DFT results

[r²SCAN] amorphous mixed oxide of indium, gallium and zinc in the atomic proportions 1:4:1, Ga atom (bonded to 4 O and 1 H; to 4 O without the defect; 2.16 Å from the defect) at interstitial H (charge -1; as H on metal; nearest metals Ga at 1.8 Å, In at 1.9 Å, Ga at 2.2 Å, Ga at 3.2 Å and Ga at 3.3 Å) (remark: such values missed their lab check; a learned potential made the glass; usually not the lowest form at this charge; includes a lasting rearrangement of the glass): quadrupole coupling C_Q of ⁷¹Ga = -11.0 MHz, field-gradient asymmetry η = 0.70
[r²SCAN] a-GaZnO (Ga:Zn = 5:1), Ga atom (bonded to 4 O; 3.84 Å from the defect) at an O vacancy (charge +2; the missing O was bonded to 2 Ga and 1 Zn; nearest metals Ga at 2.0 Å, Ga at 2.1 Å, Zn at 2.5 Å, Ga at 3.6 Å and Zn at 3.7 Å) (remark: such values missed their lab check; a learned potential made the glass): quadrupole coupling C_Q of ⁷¹Ga = -20.6 MHz, field-gradient asymmetry η = 0.35
[r²SCAN with semicore states] amorphous Ga-Zn oxide (Ga:Zn = 1:1), Ga atom (bonded to 4 O at 1.79 to 1.89 Å), defect-free, quenched sample 3 (remark: such values missed their lab check; a learned potential made the glass): quadrupole coupling C_Q of ⁷¹Ga = -13.4 MHz
[r²SCAN] a-InGaO (In:Ga = 1:5), Ga atom (bonded to 5 O; 1.99 Å from the defect) at an O vacancy (charge +2; the missing O was bonded to 3 Ga; nearest metals Ga at 1.9 Å, Ga at 1.9 Å, Ga at 2.0 Å, Ga at 3.5 Å and Ga at 3.6 Å) (remark: such values missed their lab check; a learned potential made the glass): quadrupole coupling C_Q of ⁷¹Ga = 18.0 MHz, field-gradient asymmetry η = 0.29
[LAK on r²SCAN geometries] amorphous mixed oxide of indium, gallium and zinc in the atomic proportions 2:1:3, Ga atom (bonded to 4 O; 3.75 Å from the defect) at an O vacancy holding one H (charge -1; as H on metal; the missing O was bonded to 2 In and 2 Zn; nearest metals In at 1.4 Å, In at 2.3 Å, Zn at 2.4 Å, Zn at 3.1 Å and Zn at 3.1 Å) (remark: such values missed their lab check; a learned potential made the glass; it may ionize in a larger cell; metals trap two of the electrons, and in HSE06 such forms are almost never as stable as charge +1; the sign means little, as η is near 1): quadrupole coupling C_Q of ⁷¹Ga = -8.7 MHz
[LAK on r²SCAN geometries] amorphous Ga-Zn oxide (Ga:Zn = 2:1), Ga atom (bonded to 4 O; 2.62 Å from the defect) at interstitial H (charge +1; as a hydroxyl; nearest metals Ga at 2.4 Å, Ga at 2.5 Å, Zn at 2.5 Å, Ga at 2.6 Å and Ga at 3.4 Å) (remark: such values missed their lab check; a learned potential made the glass; includes a lasting rearrangement of the glass): quadrupole coupling C_Q of ⁷¹Ga = -19.3 MHz
[LAK on r²SCAN geometries] amorphous mixed oxide of indium, gallium and zinc in the atomic proportions 2:3:1, Ga atom (bonded to 4 O; 3.71 Å from the defect) at an O vacancy (charge 0; the missing O was bonded to 2 In and 1 Ga; nearest metals Ga at 1.5 Å, In at 2.4 Å, In at 2.5 Å, Zn at 2.9 Å and Ga at 2.9 Å) (remark: such values missed their lab check; a learned potential made the glass): quadrupole coupling C_Q of ⁷¹Ga = 20.1 MHz
[LAK on r²SCAN geometries] a-InGaO (In:Ga = 1:2), Ga atom (bonded to 5 O; 2.72 Å from the defect) at interstitial H (charge +1; as a hydroxyl; nearest metals In at 2.5 Å, In at 2.5 Å, In at 2.7 Å, Ga at 2.7 Å and Ga at 2.7 Å) (remark: such values missed their lab check; a learned potential made the glass): quadrupole coupling C_Q of ⁷¹Ga = -16.0 MHz